{"compound": "Si0.5Ge0.5(100) surface with OH on the Si atom and H on the Ge atom of every dimer, on alternating sides of the dimer row", "system": "etch step (*Ge)(*GeH)(*Si)Si(OH) + HCl(g) → (*Ge)(*GeH)SiCl(OH) + *SiH (HCl breaking the Si-Si back bond), reacting Si initially bonded to O (1.66 Å), Si (2.36 Å), Ge (2.40 Å) and Ge (2.47 Å), breaking the 2.36 Å bond, cell area 1.22 nm²", "method": "RPBE//r2SCAN+rVV10", "remark": "not checked against measurements; one random arrangement of the alloy", "initial-state adsorption energy E_ad (negative for binding) [eV]": -0.15, "product energy minus the sum of the isolated reactant energies [eV]": -0.05}
{"compound": "β-Si3N4(0001) with a NH2 coverage of 6.0 nm⁻² and a NH coverage of 6.0 nm⁻²", "system": "etch step (*N)2(*NH)Si(NH2) + HF(g) → (*N)2(*NH)SiF + NH3(g) (HF replacing NH2), surface area of 1.50 nm² per cell", "method": "RPBE//r2SCAN+rVV10", "remark": "not checked against measurements", "binding energy of the reactant on the surface before reaction (negative if bound) [eV]": -0.50, "E_rxn, isolated reactants to isolated products [eV]": -1.14, "energy change from the separated reactants to the products as adsorbed, desorption not included [eV]": -1.18, "E_des of the gaseous product [eV]": 0.04}
{"compound": "Si(100)-(2×1) with each dimer carrying OH on one atom and H on the other, OH always on the same side of the row", "system": "reaction O-H* + GaMe3 → O-GaMe2* + CH4 (first ligand exchange), A = 1.18 nm² per surface cell", "method": "HSE06-D3(BJ)//r2SCAN+rVV10", "remark": "not checked against measurements", "pre-reaction adsorption energy, negative when bound [eV]": -0.89, "energy of reaction between isolated reactants and isolated products [eV]": -1.64, "E_rxn with the gaseous product still adsorbed, relative to the separated reactants [eV]": -1.53}
{"compound": "hydroxylated monoclinic ZrO2(-111) with 4.5 bridging OH/nm²", "system": "reaction O-Zr(NMe2)3* + O3 → O-Zr(NMe2)2(NMeCH2-OOOH)* (oxidant's insertion; following O-H* + Zr(NMe2)4 → O-Zr(NMe2)3* + HNMe2; the grafted Zr is bonded to two O of the surface), A = 1.33 nm² per surface cell", "method": "RPBE//r2SCAN+rVV10", "remark": "not checked against measurements; an electron probably moves on adsorption; the surface has already gained unpaired spins", "pre-reaction adsorption energy, negative when bound [eV]": -0.62}
{"compound": "bare α-Al2O3(0001)", "system": "etch step *Al + *OH + HBr(g) → *Al-Br + H2O(g) (HBr turning OH into H2O; once the site has reacted with 1 HBr), 1.37 nm² cell", "method": "HSE06-D3(BJ)//r2SCAN+rVV10", "remark": "not checked against measurements", "initial-state adsorption energy E_ad (negative for binding) [eV]": -1.02, "E(separated products) − E(separated reactants) [eV]": 0.53, "energy of reaction from infinitely separated reactants to surface-bound products prior to desorption [eV]": -0.97, "desorption energy of the gas-phase product [eV]": 1.51}
{"compound": "α-cristobalite SiO2(101) with 4.9 single silanols per nm²", "system": "reaction O-H* + InMe3 → O-InMe2* + CH4 (first ligand exchange), 1.63 nm² cell", "method": "ωB97M-V//r2SCAN+rVV10", "remark": "not checked against measurements", "pre-reaction adsorption energy, negative when bound [eV]": -0.85, "energy of reaction between isolated reactants and isolated products [eV]": -1.85, "E_rxn with the gaseous product still adsorbed, relative to the separated reactants [eV]": -2.02, "product desorption energy [eV]": 0.17}
{"compound": "fluorinated monoclinic HfO2(-111), with 18.3 F per nm²", "system": "ligand transfer F* + AlCl(CH3)2 → Cl* + AlF(CH3)2, which hands Cl to a top Hf atom (originally bonded to 5 F and 3 O; already with 1 Cl in place of as many F), 1.31 nm² cell", "method": "rev-vdW-DF2//r2SCAN+rVV10", "remark": "not checked against measurements; the starting surface has a lower form; the surface is metastable, as it has a lower form", "binding energy of the reactant on the surface before reaction (negative if bound) [eV]": -1.15, "energy change from the separated reactants to the products as adsorbed, desorption not included [eV]": -0.57}
{"compound": "4H-SiC(0001) with a single hydrogen atom chemisorbed on each first-layer Si atom", "system": "etch step (*C)3SiF + HF(g) → (*C)2SiF2 + *CH (HF breaking the Si-C back bond), simulation cell of 0.98 nm²", "method": "r2SCAN+rVV10", "remark": "not checked against measurements; on the hexagonally stacked one of this polytype's two terraces", "initial-state adsorption energy E_ad (negative for binding) [eV]": -0.25, "product energy minus the sum of the isolated reactant energies [eV]": 0.75}